## Sb adatom on Co(0001)
RPBE results
shortest adatom–Co bond length at the saddle point of the hop with the lowest activation energy: 2.49 Å
height above the topmost atom of the clean surface at the saddle point of the lowest-barrier hop: 2.07 Å
q$_{Bader}$(TS), lowest-barrier hop: 0.06 e
adatom spin moment magnitude (Hirshfeld) at the lowest-barrier hopping saddle point: 0.12 Bohr magnetons